Computed values

Within r2SCAN meta-GGA, YAsTe (#62) is found to have an electron band mass of 0.22 m₀.